Calculated properties

monoclinic Cu2 In2 S3 Se1 [C2]; r²SCAN; mean atomic volume: 22.0 A^3/atom